[r2SCAN+rVV10] YCoCl6 (space group R3): magnetic moment = 0.00 μB per atom
[r²SCAN] IrHg (space group P4/mmm): magnetic moment = 0.17 μB per atom
[r²SCAN] TiMnCoGe (space group P4_2/mmc): magnetic moment = 0.79 μB per atom
[r²SCAN] LiScZrO4 (space group Pnma): magnetic moment = 0.00 μB per atom
[vdW-DF3-opt2] CsAuSe3 (space group C2/c): magnetic moment = 0.00 μB per atom
[r²SCAN] CrVN2 (space group P63/mmc): magnetic moment = 0.00 μB per atom
[r²SCAN] Zr3Pt4Sb4 (space group I-42m): magnetic moment = 0.00 μB per atom
[r²SCAN] CsCd2AlTe4 (space group P2): magnetic moment = 0.00 μB per atom
[r²SCAN] CsOs(PO4)2 (space group P-3): magnetic moment = 0.00 μB per atom
[GGA-PBE] CsFeO2 (space group I-42d): magnetic moment = 0.00 μB per atom
[GGA-PBE] MgFe2F6 (space group C2/m): magnetic moment = 0.00 μB per atom
[GGA-PBE] ScSi3 (space group Pm-3m): magnetic moment = 0.00 μB per atom
[r²SCAN] BaSn(AsO4)2 (space group P321): magnetic moment = 0.00 μB per atom
[r²SCAN] LiCr2O4 (space group P2_1/c): magnetic moment = 0.71 μB per atom
[GGA-PBE] Li4YNiSi3 (space group P4/nmm): magnetic moment = 0.00 μB per atom
[r2SCAN+U] HgCoF5 (space group C2/c): magnetic moment = 0.00 μB per atom
[r²SCAN] TiTaMoB6 (space group P-6m2): magnetic moment = 0.00 μB per atom
[r²SCAN] Zr2NbAl (space group P4_2/mmc): magnetic moment = 0.12 μB per atom
[GGA-PBE] La2Mn2O3Se2 (space group I4/mmm): magnetic moment = 0.00 μB per atom
[r²SCAN] CdSc2HfO6 (space group R3): magnetic moment = 0.00 μB per atom
[GGA-PBE] YbNi3Si2 (space group P6/mmm): magnetic moment = 0.00 μB per atom
[r²SCAN] Cs2Ce(PO4)2 (space group P-3): magnetic moment = 0.00 μB per atom
[r2SCAN+U] MnFeO(BO3) (space group Pnma): magnetic moment = 0.00 μB per atom
[r²SCAN] Cd2UO5 (space group C2/c): magnetic moment = 0.00 μB per atom
[r²SCAN] Ba2BiF (space group P4/nmm): magnetic moment = 0.00 μB per atom
[r²SCAN] LuAu (space group Pnma): magnetic moment = 0.00 μB per atom
[r²SCAN] Zr3Ti2Sn3 (space group P6_3/mcm): magnetic moment = 0.00 μB per atom
[r2SCAN+rVV10] TiNbCl8 (space group C2): magnetic moment = 0.00 μB per atom
[r2SCAN+rVV10] (NO2)VF6 (space group Cmmm): magnetic moment = 0.00 μB per atom
[r²SCAN] Ba2Mn3As2O2 (space group I4/mmm): magnetic moment = 0.00 μB per atom
[r²SCAN] Sc2BeGa (space group Fm-3m): magnetic moment = 0.00 μB per atom
[r2SCAN+rVV10] Li2SeBr6 (space group P-31m): magnetic moment = 0.00 μB per atom